Calculated properties

Al2O3 (amorphous, 7.2 surface F per nm²), reaction F* + HfCl4 → Cl* + HfFCl3, 1.11 nm² supercell, gas pressure 10 Pa by transition-state theory on optB88-vdW//r2SCAN+rVV10 (remark: r2SCAN+rVV10 missed its lab check on sticking probabilities; a higher saddle may lie on the way; a lower path may exist; includes a rearrangement of the surface; one patch of a glass that a learned potential made; other bonds change too; the saddle may be that of another motion; the slab has a lower form) → log10(k/s⁻¹) from the adsorbed state at 250 °C 6.7, log10 of the site-normalised forward rate (s⁻¹) at 250 °C, reverse step neglected 4.1
a-HfO2 slab with 6.7 surface OH per nm², reaction O-H* + ZrCl4 → O-ZrCl3* + HCl at a full inhibitor layer of (dimethylamino)trimethylsilane (bound by SiMe3(NMe2) + H* → SiC3H9* + C2H7N; 2.5 per nm²), 1.19 nm² of surface per supercell by r2SCAN+rVV10 (remark: one patch of a glass that a learned potential made) → net Bader charge of the reacting H atom at the TS 0.42 e, net Bader charge of the reacting Zr atom at the TS 2.52 e, net Bader charge of the reacting Cl atom at the TS -0.45 e
bare TiN(100), reaction [C5H7O2]* + Mo(cht)(CO)3 → [C5H7O2]Mo(cht)(CO)2* + CO (Mo(cht)(CO)3 = tricarbonyl(cycloheptatriene)molybdenum) at a full inhibitor layer of acetylacetone (enol) (bound by Hacac → C5H7O2* + ½ H2; 3.4 per nm²), less one molecule per cell,, 1.78 nm² cell, gas at 10 Pa by transition-state theory on rev-vdW-DF2//r2SCAN+rVV10 (remark: not checked against measurements; a spectator ligand has slipped on or left its metal; with estimated vibrations) → log10(k/s⁻¹) from the adsorbed state at 250 °C -3.5
bare Cu(111) surface, reaction [C5HF6O2]* + HfCl4 → Cl* + [C5HF6O2]HfCl3* at a full inhibitor layer of hexafluoroacetylacetone (enol) (bound by Hhfac → C5HO2F6* + ½ H2; 2.7 per nm²), 1.48 nm² supercell, gas pressure 10 Pa by transition-state theory on optB88-vdW//r2SCAN+rVV10 (remark: not checked against measurements; a higher saddle may lie on the way; a product has no bond to the surface, and might desorb; from a constrained structure, not a true saddle; the top may be a constrained point on the way into the layer; with estimated vibrations) → log10 of the reverse rate constant in s⁻¹ at 250 °C -2.8
bare W(110) surface, HfCl4 adsorbed on a full inhibitor layer of CF3C2H4SH (bound by CF3C2H4SH → C3H4SF3* + ½ H2; 6.1 per nm²), less one molecule per cell,, 1.48 nm² of surface per supercell by r2SCAN+rVV10 (remark: not checked against measurements; the reference layer relaxed to a lower form) → adsorption energy of the intact molecule, negative when bound -0.39 eV
amorphous SiO2 with 4.1 OH per nm², dicarbonyl(methylcyclopentadienyl)(nitrosyl)molybdenum adsorbed on a full inhibitor layer of bis(dimethylamino)dimethylsilane (bound by SiMe2(NMe2)2 + H* → SiC4H12N* + C2H7N; 2.1 per nm²), 1.45 nm² cell by transition-state theory on rev-vdW-DF2//r2SCAN+rVV10 (remark: not checked against measurements; one patch of a glass that a learned potential made; the slab has a lower form; with estimated vibrations) → Arrhenius activation energy of molecular desorption at 250 °C 0.60 eV, decadic logarithm of the molecular desorption rate constant in s⁻¹ at 150 °C 10.7, decadic logarithm of the molecular desorption rate constant in s⁻¹ at 250 °C 12.1, decadic logarithm of the molecular desorption rate constant in s⁻¹ at 350 °C 13.0
bare Ru(0001) surface, reaction C5H14NSi* → CH2* + C4H12NSi* at a full inhibitor layer of (dimethylamino)trimethylsilane (bound by SiMe3(NMe2) → SiC5H14N* + ½ H2; 1.9 per nm²), 1.57 nm² of surface per supercell by RPBE//r2SCAN+rVV10 (remark: r2SCAN+rVV10 missed its lab check on layers' densities and losses; a lower path may exist) → barrier height 0.37 eV